With GGA-PBEsol, we obtain for C1 Ge1 (Pmma, no. 51) a D(E) averaged from about 0.2 eV below to about 0.2 eV above EF of 0.179 states/eV per atom.
Calculations on Co1 Ru1 (Pm-3m, no. 221) with vdW-DF yield a D(E) averaged from about 0.2 eV below to about 0.2 eV above EF of 1.719 states/eV per atom, a Fermi-surface average of vF of 3.164 10⁵ m/s, a spin polarisation near the Fermi level of -51.07 % and a largest on-site spin moment of 1.276 μB.
With GGA-PBEsol, we obtain for MnGe (P213) (remark: doubtful) a D(E) averaged from about 0.2 eV below to about 0.2 eV above EF of 0.652 states/eV per atom.
With revPBE, we obtain for Mo1 S4 Ta1 (P-6m2, no. 187) a D(E) averaged from about 0.2 eV below to about 0.2 eV above EF of 0.388 states/eV per atom.